Simulation summary

* β-SiC, sodium in an interstitial position (Na(i)), charge state +1, free-carrier scattering neglected, defect concentration 1 × 10²⁰ cm⁻³: HSE06 (partly with r²SCAN force constants) + T-matrix and Boltzmann transport (remark: the same calculation in r2SCAN missed its lab check on dopants that give free carriers; the defect's scattering is probably a little low; may not be converged in the phonon mesh) phonon thermal conductivity degradation (T = 300 K) 47 %, defect-induced thermal resistivity at 300 K 1.6 m K/kW